compound & space group & case & theory & ρλ perpendicular to the c-axis [10⁻¹⁶ Ω m²] & (ρλ)_c [10⁻¹⁶ Ω m²] & strain-induced change in total energy [meV atom⁻¹] & mean in-plane normal stress in the tension-positive convention [GPa] \\
\hline
ordered In$_{0.5}$Ga$_{0.5}$As$_{0.5}$Sb$_{0.5}$ & P4mm, No. 99 & under biaxial strain of -0.75% in the (001) plane & DFT (PBEsol) & 10.46 & 44.28 & 0.824 & -0.714 \\